DFT results

surface dissociation AlH2(N(CH3)2)* → AlH2* + N(CH3)2* on RuAl(110) with Al/Ru termination was studied in harmonic transition-state theory on optB88-vdW//rev-vdW-DF2 (remark: the same calculation in rev-vdW-DF2 missed its lab check on barriers), where its decadic logarithm of the forward rate coefficient in s⁻¹ at 200 °C equals 0.7, its decadic logarithm of the forward rate coefficient in s⁻¹ at 300 °C equals 2.5, its decadic logarithm of the forward rate coefficient in s⁻¹ at 400 °C equals 3.8, its log10 of the site-normalized backward rate constant in s⁻¹ at unit coverages, 300 °C equals 11.0 and its log10 of the reactive sticking coefficient at 300 °C equals 0.0.
Within rev-vdW-DF2, W_6 cluster on the clean m-WO3(001) surface (unreacted with the surface) (remark: the same calculation in r2SCAN+rVV10 missed its lab check; rests on an intact structure that is metastable against reacting with the surface; the flat form isn't level) is found to have a relative energy of the upright or heaped isomer with respect to the flat-lying isomer of -2.43 eV.
Cr incorporated on the Zn sublattice (Cr_{Zn}) in cubic Zn4SeS3 (P-43m, no. 215) (an ordered alloy) was studied in r2SCAN with HSE06 band edges (remark: a charge may not be stable; this method missed its lab check), where its highest stable charge state equals 2 e.
Within r2SCAN+rVV10, hydroxylated monoclinic HfO2(001) (7.6 bridging OH per nm²) with adsorbed CF4 (coverage 0.95 per nm², intact) is found to have a closest nonbonded contact between adsorbate F and surface Hf of 3.10 Å and a largest C-F bond length change upon adsorption of 0.020 Å.